{"compound": "ordered Al0.5Ga0.5N", "space_group": "P-3m1, no. 164", "system": "superlattice with 2/2 periodicity", "method": "PET-OMat-S (machine-learned potential)", "mean atomic volume [A^3/atom]": 10.8}
{"compound": "HgZnSeS", "space_group": "P3m1, no. 156", "method": "HSEsol", "calculated Eg [eV]": 1.13}
{"compound": "SnO2", "system": "sheet, bilayer, one layer rotated by 180°, O directly above O", "method": "HSEsol", "E_vac − E_CBM [eV]": 5.73}
{"compound": "TaNbMo2As4", "space_group": "Pm", "system": "1 + 1 superlattice", "method": "TPSS", "density of states within about 0.4 eV of the Fermi energy [states/eV per atom]": 0.553}